{"formula": "KIO2F2", "sg": "P21", "xc": "DFT-r2SCAN", "electronic dielectric constant": 2.73}
{"formula": "NaBe4P3", "sg": "No. 63", "xc": "DFT-r2SCAN", "electronic dielectric constant": 8.32}
{"formula": "Cs6CdTe4", "sg": "No. 186", "xc": "DFT-r2SCAN", "electronic dielectric constant": 4.05}
{"formula": "Hf(CN2)2", "sg": "Pnnm", "xc": "DFT-r2SCAN", "electronic dielectric constant": 4.44}